DFT results

Crystal, Space group, System, Theory, Remark, Vacuum work function [eV]
monoclinic ordered CoSn0.5Ge0.5 (001) surface, P21/c, 13.4 Å film, HSE06, -, 4.55
trigonal Pd2Ni2AgIn5 (11-20) surface, P3m1, 4.4 Å film, GGA-PBEsol, -, 4.42
trigonal Pd2AuCuSn4 (10-10) surface, P-3m1, 10.7 Å film, r²SCAN, -, 4.36
tetragonal LaMn2GeSi (100) surface, I4mm, 6.0 Å film, r²SCAN, doubtful, 3.86
Sc2ZrCoCu2Al3, Amm2, "(010) surface, 22.6 Å film", LDA, -, 3.51
trigonal Au6GeBi2 (0001) surface, P-3m1, 17.4 Å film, GGA-PBEsol, -, 4.78
tetragonal SrZn2AlSi (100) surface, I4mm, 4.2 Å film, r²SCAN+D3(BJ), -, 3.45
tetragonal Sc3AuIn2 (101) surface, P4/mmm, 12.7 Å film, GGA-PBEsol, -, 3.71
trigonal MgYAu2Zn2 (11-20) surface, P-3m1, 8.9 Å film, GGA-PBEsol, -, 4.21
tetragonal Zr2TiNbN4 (110) surface, P4mm, 4.4 Å film, r²SCAN+SOC, -, 2.70
RhCo2Pt, -, "(100)-cut slab, about 7 Å thick, with Ni for the outermost Co", HISS, doubtful, 4.58
MoIr2, -, "(001)-cut slab, about 11 Å thick ({0001} on the underlying hexagonal axes), with Co for the outermost Ir", HSE06, doubtful, 4.24